First-principles data

| Crystal | Space group | Functional | Result |
|---|---|---|---|
| BiSrBaSbO6 | R3 | r²SCAN | largest Pockels coefficient 3.34 pm/V; largest n3r 34.3 pm/V; largest n3r over the permittivity along the field 1.15 pm/V |
| InAuHf | F-43m | r²SCAN | largest Pockels coefficient 2.28 pm/V; largest n3r 186 pm/V; largest n3r over the permittivity along the field 8.50 pm/V; refractive index 4.34 |
| KZnCO3F | P-6c2 | r²SCAN | largest Pockels coefficient 0.98 pm/V; largest n3r 4.11 pm/V; largest n3r over the permittivity along the field 0.64 pm/V |
| MgZnSnSe4 | I-4 | r2SCAN and r2SCAN+rVV10 | largest Pockels coefficient 5.71 pm/V; largest n3r 89.3 pm/V; largest n3r over the permittivity along the field 9.85 pm/V |
| Zn2TeSe | R3m | r2SCAN and r2SCAN+rVV10 | largest Pockels coefficient 3.75 pm/V; largest n3r 72.8 pm/V; largest n3r over the permittivity along the field 7.31 pm/V |
| InLa5S8 | I-4 | r²SCAN | largest Pockels coefficient 0.89 pm/V; largest n3r 21.3 pm/V; largest n3r over the permittivity along the field 0.85 pm/V |
| Ba3Ga3NbSi2O14 | P321 | r²SCAN | largest Pockels coefficient 1.15 pm/V; largest n3r 6.97 pm/V; largest n3r over the permittivity along the field 0.58 pm/V |
| NbCu3SeS3 | R3m | r²SCAN | largest Pockels coefficient 0.98 pm/V; largest n3r 15.6 pm/V; largest n3r over the permittivity along the field 2.35 pm/V |
| HfP2S6 | R3 | r2SCAN and r2SCAN+rVV10 | largest Pockels coefficient 2.95 pm/V; largest n3r 49.2 pm/V; largest n3r over the permittivity along the field 4.58 pm/V |
| α-AlLi3F6 | - | r²SCAN | largest Pockels coefficient 0.24 pm/V; largest n3r 0.65 pm/V; largest n3r over the permittivity along the field 0.09 pm/V |
| wurtzite GaN | P63mc | r²SCAN | largest Pockels coefficient 0.56 pm/V; largest n3r 7.31 pm/V; largest n3r over the permittivity along the field 0.69 pm/V |
| PdSi3P4 | I-42m | r²SCAN | largest Pockels coefficient 0.49 pm/V; largest n3r 33.3 pm/V; largest n3r over the permittivity along the field 1.69 pm/V |
| SnIrV | F-43m | r²SCAN | largest Pockels coefficient 2.21 pm/V; largest n3r 319 pm/V; largest n3r over the permittivity along the field 7.25 pm/V; refractive index 5.248 |
| AgK2As | Cmcm | r2SCAN+rVV10 | largest Pockels coefficient 0.00 pm/V; largest n3r 0.00 pm/V; largest n3r over the permittivity along the field 0.00 pm/V |
| Ca2Bi10O17 | P1 | r2SCAN and r2SCAN+rVV10 | largest Pockels coefficient 3.19 pm/V; largest n3r 40.7 pm/V; largest n3r over the permittivity along the field 1.27 pm/V |
| La3Si2O7Cl3 | P2_1 | r²SCAN | largest Pockels coefficient 1.61 pm/V; largest n3r 10.9 pm/V; largest n3r over the permittivity along the field 0.84 pm/V |